First-principles data

aqueous [Cd(C2O4)(OH)(H2O)2]⁻, distorted trigonal bipyramidal, singlet, ligand bound by 2 carboxyl O; ligand, in any protonation state: oxalate / B3LYP-D4/C-PCM with no outer waters / d(O–H) of the most positively charged hydrogen: 0.971 Å / zero-point energy correction: 221.1 kJ/mol / coordination number of cadmium: 5
Al₃Ni₂ (space group P-3m1, #164), vacancy-mediated migration of Hf, initial configuration Hf on Ni site plus V(Ni), ground-state pair has Hf shifted to the Al site / RPBE on r²SCAN geometries (remark: not checked against measurements; may not be converged with the cell's size; the host rearranges differently round the pair and the lone vacancy) / Eb(solute–vacancy), with Eb > 0 for attraction: 1.56 eV
gaseous PH(NEtMe)2, name: bis(ethylmethylamino)phosphine / ωB97M-V//ωB97X-D3(BJ) / N 2p AO contribution to the ionized MO (vertical ionization): 77 % / H 1s AO contribution to the ionized MO (vertical ionization): 13 % / C 2p AO contribution to the ionized MO (vertical ionization): 7 % / hole-orbital RMS radius (vertical ionisation): 2.1 Å
H-terminated Si(100)-(2×1) (one H per dimer atom), gain peak (mostly the symmetric C-H stretch of CH2 bonded to two C) in the infrared difference spectrum (after less before, reacting groups only, field normal to the surface, 20 cm-1 line width) of the step Si-H* + Ru(EtCp)(dmpd) → Si-Ru(EtCp)* + Hdmpd (dmpd = 2,4-dimethylpentadienyl), cell area 1.2 nm² / r²SCAN+rVV10 (remark: not checked against measurements; the product may have lower forms) / per-cell gain in infrared absorption intensity, given as that of one equally tall line: 15 km/mol
transfer of one oxygen atom from HCOOH* to the surface, leaving CHOH*, on Ru(10-15) initially covered with 1.8 EtCp groups/nm², surface cell area 1.69 nm² / r²SCAN+rVV10//rev-vdW-DF2 (remark: the same calculation in rev-vdW-DF2 missed its lab check on clean surfaces' barriers; an adsorbed state may be short-lived) / energy barrier for the surface reaction from the adsorbed initial state: 0.93 eV
HfF₄ surface with (100) orientation, ligand transfer F* + Ga(CH3)3 → CH3* + GaF(CH3)2, which hands CH3 to a top Hf atom (originally bonded to 6 F), 1.52 nm² surface cell / transition-state theory on HSE06-D3(BJ)//r²SCAN+rVV10 (remark: r2SCAN+rVV10 missed its lab check on barriers; a lower path may exist; the products lie above the transition state) / log10 k_ads→TS (s⁻¹) at 150 °C, adsorbed state as reactant: 10.9 / log10 k_ads→TS (s⁻¹) at 250 °C, adsorbed state as reactant: 11.2 / log10 k_ads→TS (s⁻¹) at 350 °C, adsorbed state as reactant: 11.3
amorphous InGaZnO4 (cooled at 3 K/ps), Ga atom (bonded to 4 O; 3.65 Å from the defect) at an O vacancy (charge +2; the missing O was bonded to 2 In and 1 Ga; nearest metals Ga at 2.3 Å, In at 2.5 Å, Zn at 2.6 Å, In at 2.9 Å and Zn at 3.2 Å) / HSE06 on r²SCAN geometries (remark: such values missed their lab check; a learned potential made the glass; includes a lasting rearrangement of the glass) / NQCC C_Q for Ga-71: 13.5 MHz
the reaction Co(tmeda)(CH3)Cl* + H* → Co(tmeda)Cl* + CH4* on Co(0001), tmeda: tetramethylethylenediamine / harmonic transition-state theory on RPBE//rev-vdW-DF2 (remark: the barrier may be far too high, as the path may not begin at the reactant's lowest pose; only an estimate, as no saddle converged; further bonds break past the saddle) / log10 of the forward rate constant in site⁻¹ s⁻¹ at 200 °C and unit coverages: -3.4 / log10 of the forward rate constant in site⁻¹ s⁻¹ at 300 °C and unit coverages: -0.6 / log10 of the forward rate constant in site⁻¹ s⁻¹ at 400 °C and unit coverages: 1.4
beta-Ga₂O₃, Cr atom occupying a Ga lattice site (Cr_Ga), octahedrally coordinated Ga site, +1 charge state, spin with 2 unpaired electrons, without carrier scattering, averaged over crystal directions / HSE06 (partly with r²SCAN force constants) + T-matrix and Boltzmann transport (remark: the same calculation in r2SCAN missed its lab check on dopants that give free carriers; the defect's scattering is probably a little low; leaves out scattering by the defect's spin or reorientation; the change in the bonds probably reaches beyond the atoms calculated) / defect concentration at which κ_latt(300 K) is 10% below its defect-free value: 6.8e+19 per cm³
dissociation of adsorbed SiHCl into adsorbed SiH and Cl on Ni/Si-terminated NiSi(010) (b < a < c setting) / harmonic transition-state theory on r²SCAN+rVV10//rev-vdW-DF2 (remark: the same calculation in rev-vdW-DF2 missed its lab check on barriers; the saddle is mainly another motion than the bond's breaking) / log10 kf(200 °C) in s⁻¹: 6.9 / log10 kf(300 °C) in s⁻¹: 8.0 / log10 kf(400 °C) in s⁻¹: 8.7 / log10 of the reverse rate constant in s⁻¹ at 300 °C, per site at unit coverages: 6.5
hydroxylated rutile SnO2(110), with 4.7 terminal OH and 4.7 bridging OH per nm², reaction O-ZnMe* + H2O → O-Zn(OH)* + CH4 (co-reactant's ligand exchange; following O-H* + ZnMe2 → O-ZnMe* + CH4; the grafted Zn is bonded to one O and one OH of the surface), 1.29 nm² cell / r²SCAN+rVV10 (remark: sensitive to the slab's thickness) / d(H–C) at the TS (bond formed): 1.43 Å / d(Zn–O) at the TS (bond formed): 2.09 Å / TS bond length of the O–H bond that is cleaved: 1.25 Å / TS bond length of the Zn–C bond that is cleaved: 2.12 Å / minimum possible magnitude of the imaginary frequency at the saddle point: 1363 cm⁻¹
surface reaction SiH₃N(CH₃)₂* → SiH₂N(CH₃)₂* + H* on the (110) face of CsCl-type RuSi with mixed Ru–Si termination and 2.1 preadsorbed C(CH2)3 per nm², 0.97 nm² cell, tmm: trimethylenemethane / harmonic transition-state theory on RPBE//rev-vdW-DF2 (remark: may be too fast, as any rise to the separated fragments isn't counted) / log10 of the reactive sticking coefficient at 300 °C, neglecting site blocking by the layer: -2.3
reaction of aqueous H₃PO₄ with the B(NH₂)₂–NHB(NH₂)₂ cluster (BN model) breaking the B–N bond, 3 additional explicit water molecules, 1 M etchant, associative mechanism / PBE0-D3(BJ)/SMD//B3LYP-D4 (remark: this method missed its lab check) / ΔG(INT3, adduct) vs. separated reactants at 25 °C: -42.5 kJ/mol / G(TS4) − G(separated reactants) for B-N cleavage at 25 °C: -9.4 kJ/mol / G_rel of the product complex (25 °C, reference: infinitely separated reactants): -105.1 kJ/mol
zinc-blende InAs (space group F-43m), interstitial Al, charge +3, no free-carrier scattering, 1e20 defects/cm³, 300 K, relaxation-time approximation / r²SCAN + T-matrix and Boltzmann transport (remark: this method missed its lab check on dopants that give free carriers; the defect's scattering is probably a little low; the host's gap nearly or wholly closes in this functional) / phonon frequency at 50% thermal conductivity accumulation: 0.83 THz / Λph at 50% cumulative κph: 520 nm
gaseous SbCl3(thf), name: trichloro(tetrahydrofuran)antimony / ωB97M-V//ωB97X-D3(BJ) / Sb 5p weight in the excess-electron MO of the fragmented anion: 75 % / Cl 3p weight in the excess-electron MO of the fragmented anion: 21 % / RMS radius of the excess-electron orbital in the fragmented anion: 2.0 Å
OZn, S-Cu pair (S_O–Cu_Zn), charge +1, spin 1, about Cs symmetry, nucleus: Zn with 3 O at 1.94 to 1.95 Å and 1 S at 2.29 Å, 3.72 Å from the atom with the most spin, mean of 2 alike / HSE06 hybrid DFT (remark: the isotropic part lacks core polarization) / smallest-magnitude principal value of the ⁶⁷Zn hyperfine tensor: -2.26 MHz / middle ⁶⁷Zn A-tensor principal value (ordered by magnitude): -3.31 MHz / ⁶⁷Zn HFC tensor eigenvalue of greatest magnitude: -4.36 MHz
bond-breaking step that turns adsorbed SiClF₃ into adsorbed SiClF₂ plus fluorine adatom on Co/Si-terminated CoSi₂(110) / harmonic transition-state theory on RPBE//rev-vdW-DF2 (remark: DFT didn't follow the whole path) / log10 of the reverse rate constant in s⁻¹ at 300 °C, per site at unit coverages: -0.4 / log10 of the reaction probability per gas-surface collision at 300 °C: -16.7
Ni-doped Σ11(332)[1-10] symmetric tilt grain boundary in bcc Mo, substitutional (Mo replaced), solute loading 4.3 atoms per nm² / LAK + Landauer transport (remark: the same calculation in r2SCAN missed its lab check on pure metals' clean boundaries; may not be converged) / ΔγGB (specific resistance change from the clean GB): -0.004 fΩ m² / resistance–area product (RA): 0.953 fΩ m² / mean reflection coefficient for electrons: 52.4 % / area-normalized Landauer conductance: 0.5500 ×10¹⁵ S/m²
amorphous Ga-Zn oxide (Ga:Zn = 1:5), Ga atom (bonded to 4 O; 3.41 Å from the defect) at interstitial H (charge -1; as H on metal; nearest metals Zn at 1.7 Å, Zn at 1.8 Å, Zn at 2.9 Å, Zn at 3.0 Å and Ga at 3.1 Å) / r2SCAN meta-GGA (remark: not checked against measurements; a learned potential made the glass; usually not the lowest form at this charge; without the cell's charged background, about 0.2 eV higher per unit of positive charge; with the core hole its sign may differ) / initial-state Ga 1s binding energy relative to the average for gallium in the defect-free film: 0.10 eV / initial-state Ga 1s core-level binding energy shift relative to the same atom in the defect-free structure: 0.14 eV
amorphous In-Ga-Zn oxide (In:Ga:Zn = 2:1:3), O atom (bonded to 1 In, 1 Ga and 1 Zn; 2.66 Å from the defect) at interstitial H (charge -1; as H on metal; nearest metals Zn at 1.6 Å, Zn at 1.7 Å, Zn at 2.8 Å, Zn at 2.8 Å and Ga at 3.0 Å) / HSE06 on r²SCAN geometries (remark: such values missed their lab check; a learned potential made the glass; usually not the lowest form at this charge) / ¹⁷O quadrupole coupling C_Q (eQV_zz/h): 5.24 MHz
interstitial H in amorphous In-Si-Zn oxide (In:Si:Zn = 3:1:2), mean over samples / HISS (remark: a learned potential made the glass; not checked against measurements; some of its traps are shallow in r2SCAN, and may ionise in a larger cell) / Ec − E(+1/-1), lowest-energy site for each charge state: -0.14 eV
tricarbonyl(1,3-cyclohexadiene)ruthenium adsorbed on bare Cu2O(111), coverage 0.81 per nm², reacted: split into RuC3O3 (on Cu and O) and C6H8 (on Cu), 4 Ru-C bonds opened / r²SCAN+rVV10 (remark: not checked against measurements; other products may be lower) / reactive chemisorption energy, gas-phase reference (negative = exothermic): -1.89 eV
NiSi₂ (space group Fm-3m, #225), diffusion of interstitial He, He kicks out Si and takes its lattice site en route / r²SCAN + harmonic transition-state theory (remark: not checked against measurements; a lower path may have been missed) / common logarithm of the diffusion constant in m² s⁻¹ at 100 °C: -51.0 / common logarithm of the diffusion constant in m² s⁻¹ at 400 °C: -30.6 / common logarithm of the diffusion constant in m² s⁻¹ at 800 °C: -21.1 / effective activation energy of diffusivity, −kB d(ln D)/d(1/T), at 400 °C: 3.39 eV / log10 of the diffusion pre-exponential factor D0 (m²/s) at 400 °C: -5.2
Zn₂SnO₄ (P₄₁₂₂) doped with W on 3.12% of the Zn sites (7.7×10²⁰ cm⁻³), ordered array of neutral impurities, 6 nearest-neighbor O, pure host's r2SCAN lattice, local symmetry 2, spin-orbit coupling neglected / r2SCAN meta-GGA (remark: not checked against measurements) / spin magnetic moment per dopant atom: 3 Bohr magnetons / on-site magnetic moment of tungsten: 2.27 Bohr magnetons / local magnetic moment on the neighbors of W: 0.12 Bohr magnetons